Simulation summary

formula  case  method  remark  result
α-cristobalite SiO2(101) surface with 4.9 single silanols/nm²  etch step (*O)3SiCl + HF(g) → (*O)2SiClF + *OH (HF breaking the Si-O back bond), periodic slab with a lateral area of 1.63 nm²  HSE06-D3(BJ)//r²SCAN+rVV10 with a ωB97M-V cluster correction  not checked against measurements  adsorption energy E_ads before reaction (negative = exothermic) -0.60 eV; product energy relative to the separated reactants 0.67 eV
Si(111):H  reaction BH3(g) + H* → BH2* + H2(g) (exchange with a surface group; the two bonds swap partners) at a surface Si atom, 1.15 nm² slab cell  HSE06-D3(BJ)//r²SCAN+rVV10  not checked against measurements  E_ads before reaction (negative = bound) -0.88 eV; reaction energy from separated reactants to separated products 0.01 eV